Computed values

We ran r²SCAN on Ga<sub>5</sub>Ge<sub>2</sub>Y<sub>4</sub> (space group No. 10) and found that its elastic constant (C46) is 0.0 GPa. When GeHoMn (space group No. 62) is calculated with r²SCAN, the nearest neighbours (Mn–Ge) is 2.60 Å and the nearest neighbours (Ho–Ge) is 2.96 Å.